Simulation summary

crystal  system  method  remark  ¹⁷O QCC (C_Q) [MHz]
low-density amorphous structure of InGaZnO4 at 5.53 grams per cubic centimetre  O atom (bonded to 2 In and 2 Ga at 1.87 to 2.55 Å), defect-free quenched configuration #1  HSE06 on r2SCAN geometries  such values missed their lab check; a learned potential made the glass; the sign means little, as η is near 1  -2.28